Calculated properties

- V<sub>2</sub>Hf (I4<sub>1</sub>/amd), NSP calculation: DFT-r2SCAN heat of formation 0.06 eV/atom
- cubic BN, doped with 10^19.3 cm⁻³ Be, grown at 1700 °C with anion share 1: VASP (PBEsol) acceptor transition level relative to the VBM 0.174 eV
- rock-salt silver chloride (Fm-3m): the study of doping limits (r²SCAN, against HSE06's band edges) n-type doping limit below the conduction band minimum 0.93 eV
- Th(HPO3)2 (P-3m1): r²SCAN+rVV10 mean atomic volume 14.0 Å^3/atom
- pyrite-type PtP2 (Pa-3): r²SCAN+rVV10 crystallographic density D<sub>x</sub> 9.16 g/cm³, energy above the lowest-energy combination of other phases -362 meV/atom, E<sub>coh</sub> 5.20 eV/atom; vs expt.: density = 9.01 g/cm³
- TaTlF<sub>6</sub> (R-3): DFT-r2SCAN heat of formation -3.21 eV/atom
- As2O3 (Cc): r²SCAN+rVV10 self-trapping energy E<sub>ST</sub> of a hole 0.14 eV, hole polaron level above the VBM 1.09 eV
- K3Au3As2 (R-3m), (0001) surface: r²SCAN+rVV10 ionization energy calculated with the slab's functional 2.54 eV, electron affinity (EA) from the exchange-correlation functional used for the slab 1.47 eV
- (10-10)-oriented MgBa<sub>3</sub>Se<sub>2</sub>S<sub>3</sub> surface (P6<sub>3</sub>/mcm): r²SCAN+rVV10 workfunction 3.73 eV
- Nb<sub>4</sub>TlRb<sub>3</sub>N<sub>8</sub> (P2<sub>1</sub>2<sub>1</sub>2<sub>1</sub>): DFT-r2SCAN mean atomic volume 19.1 Å^3/atom
- OsMn (Pm-3m): DFT-r2SCAN heat of formation -0.05 eV/atom
- CuGeP2 (I-42d), (001) surface, another cut: DFT-r2SCAN E<sub>surf</sub> 0.95 J/m^2
- TiNaKO<sub>3</sub> (C2/c): DFT-r2SCAN heat of formation -2.68 eV/atom
- Mg<sub>2</sub>LuLa (Fm-3m): DFT-r2SCAN crystallographic density D<sub>x</sub> 5.27 g/cm³, energy above the lowest-energy combination of other phases 30 meV/atom, E<sub>coh</sub> 3.00 eV/atom, N(E<sub>F</sub>) 1.04 per eV per atom
- LiK<sub>2</sub>P (P6<sub>3</sub>/mmc): r²SCAN+rVV10 mean atomic volume 26.8 Å^3/atom
- Ru<sub>3</sub>Sn/Ru(0001) (T = 200 °C, p = 100 Pa): our DFT code (PBE) lowest exchange energy E<sub>ex</sub> with the second layer 2.41 eV, O + H activation energy E<sub>a</sub> 1.52 eV, barrier for the reaction of OH with atomic hydrogen 0.97 eV, log10 of the cleaning time in s 2.34
- Sc<sub>4</sub>Ba<sub>3</sub>O<sub>9</sub> (R-3): DFT-HSE06 calculated direct gap E<sub>g</sub>^dir 5.32 eV
- KRbSi<sub>2</sub>H<sub>6</sub> (R3m): DFT-PBE crystallographic density D<sub>x</sub> 1.70 g/cm³, energy above the lowest-energy combination of other phases 40 meV/atom, E<sub>coh</sub> 2.53 eV/atom
- cubic BiAuCa: DFT-r2SCAN heat of formation -0.81 eV/atom
- Be incorporated into Al<sub>10</sub>Ga<sub>20</sub>In<sub>6</sub>N<sub>36</sub>: VASP (HSE06 on PBE+U geometries) defect level above the VBM 0.6141 eV, log10 of the capture coefficient for holes -4.54 cm³/s, temperature of the DLTS peak maximum 243 K, optical emission energy E<sub>em</sub> 1.41 eV
- TaOF<sub>2</sub> (Cmmm): HSE06+D3 calculated direct gap E<sub>g</sub>^dir 1.24 eV, crystallographic density D<sub>x</sub> 6.20 g/cm³, energy above the lowest-energy combination of other phases 197 meV/atom
- AlGaAs<sub>2</sub>/Ga<sub>3</sub>InAs<sub>4</sub> (ε = +1%, cation-first stacking, Te–Zn pairs): HSE06 with PBE spin-orbit shift and PBE potential alignment (remark: positive if it keeps its carrier in the second material) valence-band lineup -0.365 eV, CBO 1.11 eV
- GaN: GaN with 1 O and 3 H added, and 1 Ga and 1 N removed, in charge state +1, structure 6a06c5: DFT-r2SCAN ΔE vs. initial structure -3.39 eV
- SrSn3S4 (Cm), interstitial H: the study of a defect in HSE06 (on r²SCAN's structures) depth of the defect donor level from the conduction band edge (HSE06 hybrid functional) 0.35 eV, HSE06 defect acceptor level above the VBM 1.25 eV, HSE06 trap depth of the deepest defect level, relative to the nearest band edge 0.35 eV